formula, symmetry, system, method, remark, mean electron effective mass [m_e]
BaPbN2C2S2Cl2, "Pm, monoclinic", -, GGA-PBEsol, -, 0.80
ordered In0.8Al0.2P, "R3m, rhombohedral", (10-10)-plane biaxial strain: -1.2%, GGA-PBE, -, 0.08
cubic double perovskite Sr2CdWO6, Fm-3m, -, revTPSS, -, 2.02
2H-copper(I) gallium oxide, -, (0001)-plane biaxial strain: +1%, r2SCAN+D3(BJ), -, 0.49
Ca2ZnN2, "I4/mmm, tetragonal", -, GGA-PBEsol, -, 1.24
BaSrHfPbO6, "Pmm2, orthorhombic", -, r²SCAN, doubtful, 0.30
Cu2InGaO4, "C2/m, monoclinic", 2.5 GPa, AM05, -, 0.47
PbFCl-type bismuth(III) oxybromide, -, "+2.4% equibiaxial strain in (001), other strain components zero", PBE+D3(BJ), -, 0.38
GeSc4Te7, "P-3m1, trigonal", -, rev-vdW-DF2, -, 0.63
Hf2Sn2TeS3Se4, -, "2D form, biaxial strain ε∥ = +1%", GGA-PBE, doubtful: the gap is so narrow that the bands may be inverted, 0.81
InGa3Al4N8, "Cm, monoclinic", "+1.5% [001] uniaxial strain, lateral dimensions fixed", r²SCAN, -, 0.24
Pb2TiHfO6, Pmm2, -1% biaxial strain in the (001) plane, DFT-LDA, doubtful, 0.97
SnSi5Ge6, "Cm, monoclinic", -, rev-vdW-DF2, doubtful, 0.27
YLuO3, "P3m1, trigonal", (0001)-plane biaxial strain: -3%, SCAN, -, 0.59
InGaAl2N4, P-42m, -, DFT-LDA, -, 0.23
Mg2Zn5O7, "R3m, rhombohedral", -, GGA-PBEsol, -, 0.20
SrCrO4, I41/amd, -, LAK, -, 1.38
ordered Mg0.5Zn0.5O, "R-3m, rhombohedral", uniaxial strain ε = +2.4% along [0001], DFT-LDA, -, 0.25
Ga3ScO6, "R3, rhombohedral", -, GGA-PBE, -, 0.31
Mg2CdZnS4, R-3m, -, mBJ, -, 0.35
SnBrI, -, "sheet, on the lattice of PbBrI", r²SCAN, -, 0.31
MoSSe, "P-6m2, hexagonal", (0001)-plane biaxial strain: +2%, vdW-DF-C09, -, 0.60
LaCuOS, P4/nmm, "+1.5% biaxial strain in the (110) plane, other dimensions held", PW91, doubtful, 0.74
ZnCdSn4O6, Cm, +0.75% biaxial strain in the (010) plane, GGA-PBE, -, 0.80
SnGeSiN4, Cm, -, WC, -, 0.28
InAlBN3, "P3m1, trigonal", -, GGA-PBE, -, 0.26
Ge2SnTiO6, "P4/mmm, tetragonal", -, GGA-PBE, -, 0.29
ordered ZnS0.5Se0.5, "P3m1, trigonal", (0001)-plane biaxial strain: -1.5%, GGA-PBEsol, -, 0.13
dirubidium trisulfide, "Cmc21, orthorhombic", (100)-plane biaxial strain: +0.5%, GLLB-SC, -, 0.75
WMoO6, P4mm, -, GGA-PBE, doubtful: the gap is so narrow that the bands may be inverted, 0.23
Na3BiSe3, "P213, cubic", 1 GPa, GGA-PBE, -, 0.86
RbLaF4, "R-3m, rhombohedral", "+1.6% equibiaxial strain in (0001), other strain components zero", DFT-LDA, doubtful, 0.53